Computed values

With PBE0-D3(BJ), we obtain for the gas-phase reaction SnHCl3 → SnCl3 + H a Sn-H distance to the leaving ligand in the reactant of 1.694 Å, a total Wiberg-Mayer bond order to the leaving ligand of 0.86, a relaxed force constant of the bond that breaks of 234 N/m, a Bader charge on the leaving ligand in the reactant of -0.26 e and an electronic dissociation energy to unrelaxed fragments of 291 kJ/mol.
Calculations on a B interstitial in quartz (silicon dioxide) (P3$_2$21) (C1-symmetric defect with net charge +1) with r2SCAN (remark: the structure may be metastable in r2SCAN) yield a mean distance from B to 2 O neighbours (for the defect's B) of 1.308 Å and a net spin moment of 0 μB.